{"formula": "tetragonal Co₆LiZnGa₄", "sg": "#139", "case": "+1% (100) biaxial strain", "xc": "SevenNet-l3i5 (machine-learned potential)", "E_strain [meV atom⁻¹]": 1.904, "average in-plane stress (tensile positive) [GPa]": 2.506}
{"formula": "tetragonal Sr₂Rh₄NiP₃", "sg": "#115", "case": "-1% (100) biaxial strain", "xc": "SevenNet-0 (machine-learned potential)", "E_strain [meV atom⁻¹]": 1.466, "average in-plane stress (tensile positive) [GPa]": -1.429}
{"formula": "triclinic Fe₃As₂O₈", "sg": "#2", "case": "+1% (001) biaxial strain", "xc": "PET-OMat-S (machine-learned potential)", "E_strain [meV atom⁻¹]": 0.790, "average in-plane stress (tensile positive) [GPa]": 0.967}
{"formula": "cubic V₃Co", "sg": "#223", "case": "-2% (110) biaxial strain", "xc": "PET-OMat-S (machine-learned potential)", "E_strain [meV atom⁻¹]": 11.29, "average in-plane stress (tensile positive) [GPa]": -7.479}
{"formula": "Ba2BiSbO6", "sg": "R-3", "case": "+1% biaxial strain in the (0001) plane, other dimensions held", "xc": "PET-MAD-S 1.6 (machine-learned potential)", "E_strain [meV atom⁻¹]": 2.858, "average in-plane stress (tensile positive) [GPa]": 2.847}
{"formula": "fcc Ir", "sg": "Fm-3m", "case": "+4.5% shear strain between [110] and [001]", "xc": "GFN1-xTB (tight binding)", "E_strain [meV atom⁻¹]": 12.52, "shear stress component [GPa]": 5.274}
{"formula": "tetragonal CuMo₈", "sg": "#139", "case": "+1% uniaxial deformation along [110]", "xc": "PET-OMAD-S (machine-learned potential)", "E_strain [meV atom⁻¹]": 0.780, "uniaxial tensile stress (negative in compression) [GPa]": 1.712}
{"formula": "hexagonal BaFe₄O₇", "sg": "#176", "case": "+0.75% uniaxial deformation along [11̄00]", "xc": "rigid-ion Morse (force field)", "remark": "not the ground state", "E_strain [meV atom⁻¹]": 0.311, "uniaxial tensile stress (negative in compression) [GPa]": 1.046}
{"formula": "rhombohedral SnBiSe₃", "sg": "#148", "case": "+0.8% (0001) biaxial strain", "xc": "PET-OMat-S+D3(BJ) (machine-learned potential)", "E_strain [meV atom⁻¹]": 0.937, "average in-plane stress (tensile positive) [GPa]": 0.616}
{"formula": "tetragonal ordered Hg₀.₄Zn₀.₆Te", "sg": "#119", "case": "+3% biaxial (001) strain at constant perpendicular cell length", "xc": "Stillinger-Weber (force field)", "E_strain [meV atom⁻¹]": 18.16, "average in-plane stress (tensile positive) [GPa]": 3.047}
{"formula": "triclinic C₁₄H₁₄N₄O₄", "sg": "#2", "case": "+3% (100) biaxial strain", "xc": "rVV10", "E_strain [meV atom⁻¹]": 0.576, "average in-plane stress (tensile positive) [GPa]": 0.278}
{"formula": "orthorhombic ordered PbMg₃Se₂Te₁.₅S₀.₅", "sg": "#42", "case": "-2% (001) biaxial strain", "xc": "CHGNet 0.3.0 (machine-learned potential)", "E_strain [meV atom⁻¹]": 1.195, "average in-plane stress (tensile positive) [GPa]": -0.311}
{"formula": "trigonal Sc₂GaF₉", "sg": "#164", "case": "-3.6% axial strain along [0001] at fixed cross-section", "xc": "PBEsol", "remark": "doubtful: two programs disagree under PBEsol", "E_strain [meV atom⁻¹]": 8.632}
{"formula": "trigonal GaAl₅P₆", "sg": "#157", "case": "-0.5% uniaxial deformation along [112̄0]", "xc": "SevenNet-l3i5 (machine-learned potential)", "E_strain [meV atom⁻¹]": 0.187, "uniaxial tensile stress (negative in compression) [GPa]": -0.572}
{"formula": "Cu2InGa4", "sg": "C2/m", "case": "+1.5% biaxial strain in the (100) plane", "xc": "SOGGA", "remark": "doubtful", "E_strain [meV atom⁻¹]": 1.868}
{"formula": "rhombohedral CaAl₂As₂", "sg": "#166", "case": "strained +5.4% in shear between [11̄00] and [112̄0]", "xc": "r2SCAN", "E_strain [meV atom⁻¹]": 10.99, "shear stress component [GPa]": 2.792}
{"formula": "rhombohedral CdGa₄P₄S", "sg": "#160", "case": "+1.5% (101̄0) biaxial strain", "xc": "PBEsol", "E_strain [meV atom⁻¹]": 4.395, "average in-plane stress (tensile positive) [GPa]": 2.365}
{"formula": "orthorhombic Ga₄BPAs₄", "sg": "#44", "case": "+1% (100) biaxial strain", "xc": "r2SCAN", "E_strain [meV atom⁻¹]": 2.397, "average in-plane stress (tensile positive) [GPa]": 1.860}
{"formula": "triclinic C₉H₉NO₂", "sg": "#2", "case": "-1.2% (001) biaxial strain", "xc": "rVV10", "E_strain [meV atom⁻¹]": 0.222, "average in-plane stress (tensile positive) [GPa]": -0.349}
{"formula": "orthorhombic CaTi₂O₄", "sg": "#63", "case": "+1% (001) biaxial strain", "xc": "PET-MAD-S 1.6 (machine-learned potential)", "E_strain [meV atom⁻¹]": 2.099, "average in-plane stress (tensile positive) [GPa]": 3.150}
{"formula": "trigonal Ga₂AlN₃", "sg": "#156", "case": "-2% (0001) biaxial strain", "xc": "r2SCAN", "E_strain [meV atom⁻¹]": 13.80, "average in-plane stress (tensile positive) [GPa]": -9.969}
{"formula": "pyrite-type tin dioxide", "case": "strained +1.12% in shear between [110] and [001]", "xc": "MACE-MPA-0 (machine-learned potential)", "E_strain [meV atom⁻¹]": 0.443, "shear stress component [GPa]": 1.103}
{"formula": "Ag3AuCd2O8", "sg": "P-1", "case": "-3.6% biaxial strain in the (010) plane", "xc": "PET-OMAD-S (machine-learned potential)", "E_strain [meV atom⁻¹]": 18.15, "average in-plane stress (tensile positive) [GPa]": -6.726}
{"formula": "trigonal Pb₃SSe₂", "sg": "#164", "case": "-1.5% (0001) biaxial strain", "xc": "r2SCAN", "E_strain [meV atom⁻¹]": 3.274, "average in-plane stress (tensile positive) [GPa]": -1.208}